Q: What does HSE06 on r2SCAN+rVV10 geometries give for a free-standing (001) film of 6 cation layers cut from monoclinic (P21/c) HfO2 (2×1 cell, bare) (remark: not checked against measurements; the k-mesh can miss a band edge)?
A: The ionisation potential averaged over the two faces is 8.11 eV, the mean of the top- and bottom-surface EAs is 2.85 eV and the calculated E$_{gap}$ (counting any surface states) is 5.26 eV.

Q: What does HSE06 on r2SCAN+rVV10 geometries give for a substrate-free Hf$_{0.5}$Zr$_{0.5}$O$_2$ film 8 cation layers thick, cut parallel to the (112) plane of the tetragonal P42/nmc crystal (3.6 × 3.6 × 5.2 Å cell setting, Hf/Zr ordered in alternate layers, 1 O removed per 37 Å² of each surface and 2 F added per atom removed) (remark: not checked against measurements; the film left that phase as it relaxed, and what it became depends on the search; the k-mesh can miss a band edge)?
A: The ionisation potential averaged over the two faces is 8.98 eV, the mean of the top- and bottom-surface EAs is 3.38 eV and the calculated E$_{gap}$ (counting any surface states) is 5.60 eV.

Task: estimate the r2SCAN+rVV10 result for a freestanding ZrO$_2$ membrane with (010) faces and 4 cation layers, derived from the polar oIII polymorph (Pca2_1) (polar axis: c, surface substitution: one O by 2 F, substitutions per face: 2, cell area: 27 Å²) (remark: the same calculation in HSE06 missed its lab check; it may have no barrier to the lower form; only metastable; the k-mesh can miss a band edge).
Answer: depth of the bulk valence band maximum below the higher of the two surface vacuum levels 9.74 eV and ionization energy (IE) from the bulk VBM to the lower of the two faces' vacuum levels 7.98 eV

Q: What does HSE06 on r2SCAN+rVV10 geometries give for a free-standing (001) film of 6 cation layers cut from anatase (I41/amd) TiO2 (at +2% biaxial strain, bare) (remark: this method missed its lab check; the k-mesh can miss a band edge)?
A: The ionization energy from the bulk VBM averaged over both surfaces is 7.76 eV.

Task: estimate the one-shot HSE06 on r2SCAN+rVV10 orbitals and geometries result for a free-standing α-Al$_2$O$_3$(11-20) thin film (corundum, R-3c, 6 cation layers) (indexed with a = 4.8 Å, b = 4.8 Å, c = 13.0 Å, 1 × (O → 2 F) per 36 Å² surface cell on each side) (remark: not checked against measurements; the k-mesh can miss a band edge).
Answer: ionisation potential averaged over the two faces 8.98 eV, mean of the top- and bottom-surface EAs 2.62 eV and calculated E$_{gap}$ (counting any surface states) 6.36 eV

Q: What does one-shot HSE06 on r2SCAN+rVV10 orbitals and geometries give for a freestanding (11-20)-oriented film of wurtzite ZnO (P63mc, 3 cation layers thick) (nothing adsorbed on either face) (remark: this method missed its lab check; the k-mesh can miss a band edge)?
A: The ionization energy from the bulk VBM averaged over both surfaces is 6.97 eV.

Task: estimate the r2SCAN+rVV10 result for a free-standing α-Ga$_2$O$_3$(01-12) thin film (corundum, R-3c, 4 cation layers) (orientation given in the axes of a 5.0 × 5.0 × 13.4 Å cell, both faces clean) (remark: not checked against measurements; the k-mesh can miss a band edge).
Answer: ionisation potential averaged over the two faces 6.96 eV, mean of the top- and bottom-surface EAs 4.04 eV and calculated E$_{gap}$ (counting any surface states) 2.91 eV